Computed values

amorphous InGaZnO₄, O atom (bonded to 2 Ga and 2 Zn; 3.88 Å from the defect) at an O vacancy holding two H (charge 0; as two H on metals; the missing O was bonded to 3 In and 1 Ga; nearest metals Ga at 1.7 Å, In at 2.1 Å, In at 2.3 Å, In at 2.6 Å and Zn at 3.4 Å)
functional: r²SCAN
remark: not checked against measurements; a learned potential made the glass; with the core hole its sign may differ
O 1s XPS binding energy shift (initial-state approximation) referenced to the mean of all O sites in the defect-free film: -0.05 eV
initial-state O 1s core-level shift (CLS) from the same atom's binding energy in the pristine structure: 0.10 eV